[harmonic transition-state theory on r²SCAN+rVV10//rev-vdW-DF2] reaction Ru(CH2CHCHCH2)(PhEt)* + O* → Ru(cyclo[C(CHCH3)CHCHCHCHCH])(CH2CHCHCH2)* + OH* on Ru(0001) precovered with 7.5 O per nm², 1.59 nm² cell, PhEt: ethylbenzene (remark: the same calculation in rev-vdW-DF2 missed its lab check on clean surfaces' barriers; an adsorbate's ring lies on the surface, and has nearly left its metal; an adsorbed state may be short-lived; the barrier may be far too high, as the path may not begin at the reactant's lowest pose; the barrier may be too low, as DFT didn't follow the whole path; may be too fast, as any rise to the separated fragments isn't counted): log10 of the site-normalized forward rate constant in s⁻¹ at unit coverages, 200 °C = 0.4, log10 of the site-normalized forward rate constant in s⁻¹ at unit coverages, 300 °C = 2.6, log10 of the site-normalized forward rate constant in s⁻¹ at unit coverages, 400 °C = 4.1
[harmonic transition-state theory on rev-vdW-DF2] reaction Rh(acac)(cod)* → Rh(cyclo[CH2CH2CHCHCH2CHCHCH])(acac)* + H* on Rh(211) precovered with 4.5 Si per nm², 1.78 nm² cell, acac: acetylacetonate, cod: 1,5-cyclooctadiene (remark: this method missed its lab check on clean surfaces' barriers; may be too fast, as any rise to the separated fragments isn't counted): log10 of the rate constant of the forward reaction in s⁻¹ at 200 °C = 4.7, log10 of the rate constant of the forward reaction in s⁻¹ at 300 °C = 6.1, log10 of the rate constant of the forward reaction in s⁻¹ at 400 °C = 7.1, log₁₀ of the surface reaction probability per collision from the gas phase at 300 °C = 0.0
[harmonic transition-state theory on r²SCAN+rVV10//rev-vdW-DF2] the reaction Co(iPr-amd)* + H* → Co* + HiPr-amd* on Co/Si-terminated CoSi2(110), HiPr-amd: N,N'-diisopropylacetamidine, iPr-amd: N,N'-diisopropylacetamidinate (remark: the same calculation in rev-vdW-DF2 missed its lab check on barriers): log10 of the site-normalized forward rate constant in s⁻¹ at unit coverages, 200 °C = 2.1, log10 of the site-normalized forward rate constant in s⁻¹ at unit coverages, 300 °C = 4.1, log10 of the site-normalized forward rate constant in s⁻¹ at unit coverages, 400 °C = 5.5, log10(k_rev/s⁻¹) at 300 °C, per site at unit coverages = 3.9
[harmonic transition-state theory on optB88-vdW//rev-vdW-DF2] reaction Ni(iPr-amd)* + H* → Ni* + HiPr-amd* on Al-terminated Ni2Al3(10-11), HiPr-amd: N,N'-diisopropylacetamidine, iPr-amd: N,N'-diisopropylacetamidinate (remark: the same calculation in rev-vdW-DF2 missed its lab check on barriers): log10 of the site-normalized forward rate constant in s⁻¹ at unit coverages, 200 °C = -6.1, log10 of the site-normalized forward rate constant in s⁻¹ at unit coverages, 300 °C = -2.8, log10 of the site-normalized forward rate constant in s⁻¹ at unit coverages, 400 °C = -0.4, log10(k_rev/s⁻¹) at 300 °C, per site at unit coverages = 4.0
[harmonic transition-state theory on RPBE//rev-vdW-DF2] Ir(CH2CHCHCH2)* + O* → Ir* + CH2CHCH(CH2)O* on Ir(100) (remark: the saddle is only one stage's, and another may be higher; DFT didn't follow the whole path): log10 of the site-normalized forward rate constant in s⁻¹ at unit coverages, 200 °C = -8.4, log10 of the site-normalized forward rate constant in s⁻¹ at unit coverages, 300 °C = -4.8, log10 of the site-normalized forward rate constant in s⁻¹ at unit coverages, 400 °C = -2.3, log10(k_rev/s⁻¹) at 300 °C, per site at unit coverages = 3.2
[harmonic transition-state theory on optB88-vdW//rev-vdW-DF2] decomposition of Ni(CO)* to Ni* + CO* on Al/Ni-terminated NiAl(110) pre-dosed with 4.3 Al(CH3) per nm², surface cell area 0.94 nm² (remark: the same calculation in rev-vdW-DF2 missed its lab check on clean surfaces' barriers; the barrier may be too high, as the path starts above the reactants' lowest state): log10 of the rate constant of the forward reaction in s⁻¹ at 200 °C = -6.6, log10 of the rate constant of the forward reaction in s⁻¹ at 300 °C = -3.2, log10 of the rate constant of the forward reaction in s⁻¹ at 400 °C = -0.8, log10(k_rev/s⁻¹) at 300 °C, per site at unit coverages = 1.8
[harmonic transition-state theory on r²SCAN+rVV10//rev-vdW-DF2] reaction Zr(cyclo[C(CH2)CHCHCHCH])(CH3O)(MeCp)(CH3)* → Zr(CH3O)(MeCp)(CH3)* + cyclo[C(CH2)CHCHCHCH]* on Al-terminated D023-ZrAl3(110) (remark: the same calculation in rev-vdW-DF2 missed its lab check on barriers; the saddle is mainly another motion than the bond's breaking): log10 of the rate constant of the forward reaction in s⁻¹ at 200 °C = 0.2, log10 of the rate constant of the forward reaction in s⁻¹ at 300 °C = 2.3, log10 of the rate constant of the forward reaction in s⁻¹ at 400 °C = 3.8, log10(k_rev/s⁻¹) at 300 °C, per site at unit coverages = -2.9
[harmonic transition-state theory on RPBE//rev-vdW-DF2] adsorbed Al(C2H5)2I → adsorbed Al(C2H5)2 + adsorbed I on η2-CuAl(001) with Al/Cu termination, lattice axes labelled so that b < c < a (remark: the saddle has no imaginary mode on a rigid slab): log10 of the rate constant of the forward reaction in s⁻¹ at 200 °C = 9.1, log10 of the rate constant of the forward reaction in s⁻¹ at 300 °C = 9.8, log10 of the rate constant of the forward reaction in s⁻¹ at 400 °C = 10.2, log10(k_rev/s⁻¹) at 300 °C, per site at unit coverages = 9.5, log₁₀ of the surface reaction probability per collision from the gas phase at 300 °C = -2.7
[harmonic transition-state theory on optB88-vdW//rev-vdW-DF2] reaction NiCp(NO)* → Ni(NO)* + (Cp)* on Si-terminated NiSi2(111) precovered with 15.6 Ni per nm², surface cell area 1.15 nm² (remark: the same calculation in rev-vdW-DF2 missed its lab check on clean surfaces' barriers; the surface itself rearranges; may be too fast, as any rise to the separated fragments isn't counted): log10 of the rate constant of the forward reaction in s⁻¹ at 200 °C = 6.0, log10 of the rate constant of the forward reaction in s⁻¹ at 300 °C = 7.1, log10 of the rate constant of the forward reaction in s⁻¹ at 400 °C = 7.9, log₁₀ of the surface reaction probability per collision from the gas phase at 300 °C = 0.0
[harmonic transition-state theory on rev-vdW-DF2] reaction Mo(PhEt)* → Mo* + PhEt* on Mo(321), PhEt: ethylbenzene (remark: this method missed its lab check on barriers; an adsorbate's ring lies on the surface, and has nearly left its metal; the barrier may be too low, as DFT didn't follow the whole path): log10 of the rate constant of the forward reaction in s⁻¹ at 200 °C = 3.9, log10 of the rate constant of the forward reaction in s⁻¹ at 300 °C = 5.6, log10 of the rate constant of the forward reaction in s⁻¹ at 400 °C = 6.7
[harmonic transition-state theory on r²SCAN+rVV10//rev-vdW-DF2] Hf(HBr)(NH)Br* → Hf(NH)Br* + HBr* on Hf/N-terminated HfN(100) (remark: the same calculation in rev-vdW-DF2 missed its lab check on barriers; freeing the products takes more than this barrier; a reactant or product has no intact minimum; further bonds break past the saddle): log10 of the rate constant of the forward reaction in s⁻¹ at 200 °C = 10.4, log10 of the rate constant of the forward reaction in s⁻¹ at 300 °C = 10.7, log10 of the rate constant of the forward reaction in s⁻¹ at 400 °C = 11.0
[harmonic transition-state theory on r²SCAN+rVV10//rev-vdW-DF2] reaction Mo(CO)* → Mo* + CO* on Mo/Si-terminated tetragonal MoSi2(110) (remark: the same calculation in rev-vdW-DF2 missed its lab check on barriers): log10 of the rate constant of the forward reaction in s⁻¹ at 200 °C = 12.1, log10 of the rate constant of the forward reaction in s⁻¹ at 300 °C = 12.3, log10 of the rate constant of the forward reaction in s⁻¹ at 400 °C = 12.3, log10(k_rev/s⁻¹) at 300 °C, per site at unit coverages = 11.8
[harmonic transition-state theory on rev-vdW-DF2] SiHF* → SiH* + F* on Si/Ti-terminated Ti5Si3(0001) (remark: this method missed its lab check on barriers; the program warned about an electronic state; the barrier may be too low, as DFT didn't follow the whole path): log10 of the rate constant of the forward reaction in s⁻¹ at 200 °C = 11.3, log10 of the rate constant of the forward reaction in s⁻¹ at 300 °C = 11.6, log10 of the rate constant of the forward reaction in s⁻¹ at 400 °C = 11.8, log10(k_rev/s⁻¹) at 300 °C, per site at unit coverages = 3.0
[harmonic transition-state theory on optB88-vdW//rev-vdW-DF2] the reaction CH2C(C)O* → CHC(C)O* + H* on Al/Ru-terminated RuAl(110) (remark: the same calculation in rev-vdW-DF2 missed its lab check on barriers): log10 of the rate constant of the forward reaction in s⁻¹ at 200 °C = 1.2, log10 of the rate constant of the forward reaction in s⁻¹ at 300 °C = 3.3, log10 of the rate constant of the forward reaction in s⁻¹ at 400 °C = 4.7, log10(k_rev/s⁻¹) at 300 °C, per site at unit coverages = 5.7
[harmonic transition-state theory on r²SCAN+rVV10//rev-vdW-DF2] the reaction Ni(CH2CHCH2)2* → Ni(CH2CHCH2)* + CH2CHCH2* on Ni/Si-terminated NiSi(111) precovered with 5.2 Cl per nm², 1.16 nm² cell (remark: the same calculation in rev-vdW-DF2 missed its lab check on clean surfaces' barriers; the layer rearranges into a higher form than its reference, and a lower one may exist; the search may have missed a lower arrangement of the layer; may be too fast, as any rise to the separated fragments isn't counted): log10 of the rate constant of the forward reaction in s⁻¹ at 200 °C = 11.4, log10 of the rate constant of the forward reaction in s⁻¹ at 300 °C = 11.7, log10 of the rate constant of the forward reaction in s⁻¹ at 400 °C = 11.9, log₁₀ of the reaction probability per gas-surface collision at 300 °C, without blocking by the layer = 0.0
[harmonic transition-state theory on r²SCAN+rVV10//rev-vdW-DF2] reaction Ti(CH3CH(CH3)O)4* → Ti(CH3CH(CH3)O)3(CH3C(CH3)O)* + H* on Si-terminated C54-TiSi2(111) precovered with 3.3 N(CH3)2 per nm², surface cell area 1.82 nm² (remark: the same calculation in rev-vdW-DF2 missed its lab check on clean surfaces' barriers; may be too fast, as any rise to the separated fragments isn't counted): log10 of the rate constant of the forward reaction in s⁻¹ at 200 °C = -3.6, log10 of the rate constant of the forward reaction in s⁻¹ at 300 °C = -0.6, log10 of the rate constant of the forward reaction in s⁻¹ at 400 °C = 1.6, log₁₀ of the reaction probability per gas-surface collision at 300 °C, without blocking by the layer = -11.9
[harmonic transition-state theory on optB88-vdW//rev-vdW-DF2] reaction RhCl3* → RhCl2* + Cl* on Si-terminated MnP-type RhSi(011) (axes b < a < c) precovered with 7.6 Cl per nm², surface cell area 1.58 nm² (remark: the same calculation in rev-vdW-DF2 missed its lab check on clean surfaces' barriers; the layer rearranges into a higher form than its reference, and a lower one may exist; an adsorbed state may be short-lived; may be too fast, as any rise to the separated fragments isn't counted): log10 of the rate constant of the forward reaction in s⁻¹ at 200 °C = 10.8, log10 of the rate constant of the forward reaction in s⁻¹ at 300 °C = 11.1, log10 of the rate constant of the forward reaction in s⁻¹ at 400 °C = 11.4
[harmonic transition-state theory on r²SCAN+rVV10//rev-vdW-DF2] Ta(NH2)Br5* → Ta(HBr)(NH)Br4* on the N-terminated ε-TaN(10-11) surface (remark: the same calculation in rev-vdW-DF2 missed its lab check on barriers; only an estimate, as no saddle converged): log10 of the rate constant of the forward reaction in s⁻¹ at 200 °C = -1.3, log10 of the rate constant of the forward reaction in s⁻¹ at 300 °C = 1.3, log10 of the rate constant of the forward reaction in s⁻¹ at 400 °C = 3.2
[harmonic transition-state theory on rev-vdW-DF2] reaction Si(CH3)2(OCH(CH2N(CH3)2)(CH3))* → Si(CH3)(OCH(CH2N(CH3)2)(CH3))* + CH3* on Ni(111) (remark: this method missed its lab check on barriers): log10 of the rate constant of the forward reaction in s⁻¹ at 200 °C = 7.2, log10 of the rate constant of the forward reaction in s⁻¹ at 300 °C = 8.1, log10 of the rate constant of the forward reaction in s⁻¹ at 400 °C = 8.7, log10(k_rev/s⁻¹) at 300 °C, per site at unit coverages = 6.4
[harmonic transition-state theory on rev-vdW-DF2] the reaction AlH2(hfac)* → AlH(hfac)* + H* on Al/Cu-terminated θ-CuAl2(101), hfac: hexafluoroacetylacetonate (remark: this method missed its lab check on barriers; the barrier may be too low, as DFT didn't follow the whole path): log10 of the rate constant of the forward reaction in s⁻¹ at 200 °C = 9.2, log10 of the rate constant of the forward reaction in s⁻¹ at 300 °C = 9.9, log10 of the rate constant of the forward reaction in s⁻¹ at 400 °C = 10.3, log10(k_rev/s⁻¹) at 300 °C, per site at unit coverages = 6.9, log₁₀ of the surface reaction probability per collision from the gas phase at 300 °C = 0.0
[harmonic transition-state theory on rev-vdW-DF2] the reaction Co(CO)3(NO)* → Co(CO)3* + NO* on Co/Si-terminated CoSi(100) precovered with 12.8 H per nm², 1.17 nm² cell (remark: this method missed its lab check on clean surfaces' barriers; the layer rearranges into a higher form than its reference, and a lower one may exist; an adsorbed state may be short-lived; it may split as it lands; only an estimate, as no saddle converged; may be too fast, as any rise to the separated fragments isn't counted; further bonds break past the saddle): log10 of the rate constant of the forward reaction in s⁻¹ at 200 °C = 5.0, log10 of the rate constant of the forward reaction in s⁻¹ at 300 °C = 6.4, log10 of the rate constant of the forward reaction in s⁻¹ at 400 °C = 7.5